Computed values

[r2SCAN meta-GGA] Ta2Nb3As5 (C2/m, #12): density = 8.957 g/cm³, mean distance to the nearest neighbour = 2.596 Å, lattice constant a = 12.61 Å, lattice constant b = 3.429 Å, lattice constant c = 9.404 Å, β of the conventional cell = 112.2 °
[DFT (PBE)] TlSe (F-43m): density = 6.134 g/cm³, mean distance to the nearest neighbour = 2.921 Å, lattice constant a = 6.745 Å, shortest distance from Tl to another atom = 2.921 Å; vs observed: TlSe (tetragonal, I4/mcm): density 8.15 g/cm³
[DFT (PBEsol)] PdSi (I4/mcm): density = 5.779 g/cm³, mean distance to the nearest neighbour = 2.429 Å, lattice constant a = 8.202 Å, lattice constant c = 4.596 Å, shortest distance from Pd to another atom = 2.429 Å; vs observed: PdSi (Pnma): density 7.69 g/cm³
[r2SCAN meta-GGA] Si7Ge (P-43m, #215), (001) biaxial strain, ε = -2.4%: density = 2.827 g/cm³, mean distance to the nearest neighbour = 2.339 Å, shortest distance from Ge to its first shell of neighbours = 2.366 Å, longest distance from Ge to its first shell of neighbours = 2.366 Å, strain normal to the (001) plane = 1.739 %
[DFT (PBEsol)] ScGaAlN3 (Cc, #9): density = 4.283 g/cm³, mean distance to the nearest neighbour = 1.932 Å, lattice constant a = 9.865 Å, lattice constant b = 5.687 Å, lattice constant c = 5.078 Å, β of the conventional cell = 90.08 °
[PBE+D3(BJ)] ReSSe (R3m, #160): density = 9.197 g/cm³, mean distance to the nearest neighbour = 2.437 Å, lattice constant a = 3.131 Å, lattice constant c = 18.96 Å, mean distance from the Re site to its 6 nearest neighbours = 2.474 Å
[DFT (PBEsol)] Bi4PO4Br (C2/m, #12): density = 9.037 g/cm³, mean distance to the nearest neighbour = 2.401 Å, lattice constant a = 12.50 Å, lattice constant b = 3.834 Å, lattice constant c = 8.008 Å, β of the conventional cell = 104.6 °
[DFT (PBEsol)] SiGe3 (R3m, #160): density = 4.603 g/cm³, mean distance to the nearest neighbour = 2.419 Å, lattice constant a = 3.974 Å, lattice constant c = 19.46 Å, mean distance from the Si site to its 4 nearest neighbours = 2.419 Å
[DFT (PBE)] BaSrZr2O6 (Pmm2): density = 5.612 g/cm³, mean distance to the nearest neighbour = 2.242 Å, lattice constant a = 4.204 Å, lattice constant b = 8.405 Å, lattice constant c = 4.215 Å, mean distance from the Sr site to its 4 nearest neighbours = 2.791 Å
[DFT (PBE)] MoVSi2 (Cmmm, #65): density = 6.088 g/cm³, mean distance to the nearest neighbour = 2.489 Å, lattice constant a = 3.290 Å, lattice constant b = 4.441 Å, lattice constant c = 7.582 Å, mean distance from the Mo site to its 12 nearest neighbours = 2.757 Å
[DFT-LDA] pyrite-type NiAs2 (Pa-3): density = 7.628 g/cm³, mean distance to the nearest neighbour = 2.349 Å, lattice constant a = 5.663 Å, shortest distance from Ni to another atom = 2.349 Å; vs observed: density 7.24 g/cm³ (pyrite, 298 K), a = 5.763 Å (pyrite, 298 K)
[PBE+D3(BJ)] NbWS4 (P-6m2, #187): density = 6.233 g/cm³, mean distance to the nearest neighbour = 2.434 Å, lattice constant a = 3.224 Å, lattice constant c = 11.99 Å, mean distance from the Nb site to its 6 nearest neighbours = 2.448 Å